First-principles data

binary-encounter-Bethe (BEB) theory on G0W0 levels//ωB97X-D3(BJ) gives gaseous Fe(dmbd)(CO)2 (name: dicarbonyl(2,3-dimethylbutadiene)iron) (remark: not checked against measurements; a ground state's spin is unsure) a total electron-impact ionization cross section at 50 eV of 24.3 Å², a total electron-impact ionization cross section at 70 eV of 26.3 Å², a total electron-impact ionization cross section at 100 eV of 26.2 Å², a total electron-impact ionization cross section at 200 eV of 21.8 Å², a total electron-impact ionization cross section at 500 eV of 13.4 Å² and a total electron-impact ionization cross section at 1000 eV of 8.25 Å².
binary-encounter-Bethe (BEB) theory on G0W0 levels//ωB97X-D3(BJ) gives gaseous AlCl2(NMe3) (name: dichloro(trimethylamine)aluminium) (remark: not checked against measurements) a total electron-impact ionization cross section at 50 eV of 20.6 Å², a total electron-impact ionization cross section at 70 eV of 21.3 Å², a total electron-impact ionization cross section at 100 eV of 20.4 Å², a total electron-impact ionization cross section at 200 eV of 15.7 Å², a total electron-impact ionization cross section at 500 eV of 9.01 Å² and a total electron-impact ionization cross section at 1000 eV of 5.41 Å².
binary-encounter-Bethe (BEB) theory on G0W0 levels//ωB97X-D3(BJ) gives gaseous ZrI2 (name: zirconium diiodide) (remark: not checked against measurements) a total electron-impact ionization cross section at 50 eV of 17.1 Å², a total electron-impact ionization cross section at 70 eV of 16.6 Å², a total electron-impact ionization cross section at 100 eV of 15.1 Å², a total electron-impact ionization cross section at 200 eV of 11.0 Å², a total electron-impact ionization cross section at 500 eV of 6.03 Å² and a total electron-impact ionization cross section at 1000 eV of 3.56 Å².
binary-encounter-Bethe (BEB) theory on G0W0 levels//ωB97X-D3(BJ) predicts that gaseous GaMe(OSiH3) (name: methyl(siloxo)gallium) (remark: not checked against measurements) has a total electron-impact ionization cross section at 50 eV of 11.8 Å², a total electron-impact ionization cross section at 70 eV of 12.4 Å², a total electron-impact ionization cross section at 100 eV of 12.1 Å², a total electron-impact ionization cross section at 200 eV of 9.71 Å², a total electron-impact ionization cross section at 500 eV of 5.90 Å² and a total electron-impact ionization cross section at 1000 eV of 3.67 Å².
binary-encounter-Bethe (BEB) theory on G0W0 levels//ωB97X-D3(BJ) predicts that gaseous CoCp(CO)(NMe3) (name: carbonyl(cyclopentadienyl)(trimethylamine)cobalt) (remark: not checked against measurements; a ground state's spin is unsure) has a total electron-impact ionization cross section at 50 eV of 29.1 Å², a total electron-impact ionization cross section at 70 eV of 31.3 Å², a total electron-impact ionization cross section at 100 eV of 31.1 Å², a total electron-impact ionization cross section at 200 eV of 25.7 Å², a total electron-impact ionization cross section at 500 eV of 15.7 Å² and a total electron-impact ionization cross section at 1000 eV of 9.73 Å².
binary-encounter-Bethe (BEB) theory on G0W0 levels//ωB97X-D3(BJ) gives gaseous Hf(NMe2)4 (name: tetrakis(dimethylamido)hafnium (TDMAH)) (remark: not checked against measurements) a total electron-impact ionization cross section at 50 eV of 38.8 Å², a total electron-impact ionization cross section at 70 eV of 40.8 Å², a total electron-impact ionization cross section at 100 eV of 39.5 Å², a total electron-impact ionization cross section at 200 eV of 31.1 Å², a total electron-impact ionization cross section at 500 eV of 18.1 Å² and a total electron-impact ionization cross section at 1000 eV of 11.0 Å².
binary-encounter-Bethe (BEB) theory on G0W0 levels//ωB97X-D3(BJ) gives gaseous Ta(NtBu)(NEt2) (name: (tert-butylimido)(diethylamido)tantalum) (remark: not checked against measurements) a total electron-impact ionization cross section at 50 eV of 34.0 Å², a total electron-impact ionization cross section at 70 eV of 35.3 Å², a total electron-impact ionization cross section at 100 eV of 33.8 Å², a total electron-impact ionization cross section at 200 eV of 26.4 Å², a total electron-impact ionization cross section at 500 eV of 15.3 Å² and a total electron-impact ionization cross section at 1000 eV of 9.21 Å².
binary-encounter-Bethe (BEB) theory on Hartree-Fock orbitals with an ωB97M-V threshold gives gaseous YEt2(OH) (name: diethyl(hydroxo)yttrium) (remark: not checked against measurements) a total electron-impact ionization cross section at 50 eV of 16.9 Å², a total electron-impact ionization cross section at 70 eV of 17.9 Å², a total electron-impact ionization cross section at 100 eV of 17.4 Å², a total electron-impact ionization cross section at 200 eV of 13.8 Å², a total electron-impact ionization cross section at 500 eV of 8.08 Å² and a total electron-impact ionization cross section at 1000 eV of 4.90 Å².
binary-encounter-Bethe (BEB) theory on G0W0 levels//ωB97X-D3(BJ) gives gaseous Sb(OMe)2 (name: dimethoxoantimony) (remark: not checked against measurements) a total electron-impact ionization cross section at 50 eV of 13.4 Å², a total electron-impact ionization cross section at 70 eV of 14.2 Å², a total electron-impact ionization cross section at 100 eV of 13.9 Å², a total electron-impact ionization cross section at 200 eV of 11.1 Å², a total electron-impact ionization cross section at 500 eV of 6.52 Å² and a total electron-impact ionization cross section at 1000 eV of 3.96 Å².